Calculations on a surface Ru atom (bonded to 9 Ru, and to Cl of the adsorbate; 1.2 Å below the adsorbate-free surface's top heavy atom; one of 2 alike) beside reacted SOCl2 (split into OS (on Ru) and 2 × Cl (on Ru)) on Ru(0001) with a quarter monolayer of atomic oxygen adsorbed at hcp hollows in a (2×2) arrangement (coverage 0.99 per nm²) with PBEsol ΔSCF on r2SCAN+rVV10 geometries (remark: other products may be lower) yield a core-level Ru 3d5/2 binding energy (from the Fermi level, calibrated to one measured line) of 279.67 eV and a core-level Ru 3d5/2 binding-energy shift (relative to the substrate's own line) of -0.32 eV.